TlPbLuF6 (P-6)
functional: DFT-HSE06
net moment: 0.00 μB/atom

PbGeF8 (Cmmm, No. 65)
functional: DFT-r2SCAN
net moment: 0.00 μB/atom

PdRhS2I2 (C2/m)
functional: r²SCAN+rVV10
net moment: 0.00 μB/atom

Nb2VCo (P-6m2, No. 187)
functional: DFT-r2SCAN
net moment: 0.00 μB/atom

Hf2VMo3 (R-3m, No. 166)
functional: DFT-PBE
net moment: 0.00 μB/atom

BaCeMo2O6 (P2_1, No. 4)
functional: r²SCAN+U
net moment: 0.20 μB/atom

CrSi2 (Fddd)
functional: DFT-PBE
net moment: 0.00 μB/atom

Ho3SbS6 (R3, No. 146)
functional: r²SCAN+rVV10
remark: 4f moments left out
net moment: 0.00 μB/atom

B2 magnesium telluride
functional: DFT-HSE06
net moment: 0.00 μB/atom

Li3PaSe4 (C2/m)
functional: r²SCAN+rVV10
net moment: 0.00 μB/atom

La2HfO5 (P2_1/m, No. 11)
functional: DFT-PBE
net moment: 0.00 μB/atom

LaCd2 (P6/mmm, No. 191)
functional: DFT-r2SCAN
net moment: 0.10 μB/atom

MnAuF6 (P-1, No. 2)
functional: r²SCAN+U
net moment: 0.00 μB/atom

KNa2BiF6 (R3, No. 146)
functional: r²SCAN+rVV10
net moment: 0.00 μB/atom

LiCa4As2Te (I4/mcm, No. 140)
functional: DFT-PBE
net moment: 0.12 μB/atom

CaBr2 (C2/c)
functional: r²SCAN+rVV10
net moment: 0.00 μB/atom

KNi2F5 (C2/m, No. 12)
functional: r²SCAN+rVV10
net moment: 0.00 μB/atom

GaIr3Se5 (Pmn2_1, No. 31)
functional: r²SCAN+rVV10
net moment: 0.00 μB/atom

CdCr2Te4 (R-3m)
functional: r²SCAN+rVV10
remark: the magnetic order is undecided
net moment: 0.00 μB/atom

La2GeI2 (P-4m2, No. 115)
functional: r²SCAN+rVV10
net moment: 0.00 μB/atom

LuHfTaB6 (P-6m2, No. 187)
functional: DFT-r2SCAN
net moment: 0.00 μB/atom

Pd6PbTe2 (I4mm, No. 107)
functional: DFT-r2SCAN
net moment: 0.00 μB/atom

Tl2AgFeF6 (Fm-3m, No. 225)
functional: r²SCAN+rVV10
net moment: 0.00 μB/atom

Cu2BrCl (P4/nmm, No. 129)
functional: r²SCAN+rVV10
net moment: 0.00 μB/atom